DFT results

When CaCl2 (space group Pbcn) is calculated with DFT (r2SCAN), the compression modulus is 32 GPa.

When Cd4TeSe3 (space group I-42m) is calculated with r²SCAN+rVV10, the compression modulus is 51 GPa.

We ran r²SCAN+U on Y2MnFeO6 (space group P21/c) and found that its compression modulus is 179 GPa.

When MgP2O6 (space group C2/c) is calculated with DFT (r2SCAN), the compression modulus is 87 GPa.